We ran transition-state theory on optB88-vdW//r²SCAN+rVV10 (no better than guessing on published processes) on the initial uptake of bis(tert-butylimido)bis(dimethylamido)molybdenum after the inhibitor acetic acid (100 Pa; a layer with a one-molecule gap in each cell wherever it stays) on bare W(110) versus amorphous Si3N4 with 4.3 NH2 and 4.3 NH per nm² (precursor at 10 Pa) (remark: r2SCAN+rVV10 missed its lab check on sticking probabilities; first steps on ideal surfaces, not a film's selectivity; one patch of a glass that a learned potential made; the slab has a lower form; this approach missed its lab check on selectivity; uptake on Si3N4 is rough; uptake on W(110) is rough) and found that its lg of the substrate-to-substrate uptake rate ratio, W(110) divided by Si$_{3}$N$_{4}$, T = 150 °C is -41.5, its lg of the substrate-to-substrate uptake rate ratio, W(110) divided by Si$_{3}$N$_{4}$, T = 250 °C is -33.6 and its lg of the substrate-to-substrate uptake rate ratio, W(110) divided by Si$_{3}$N$_{4}$, T = 350 °C is -28.2.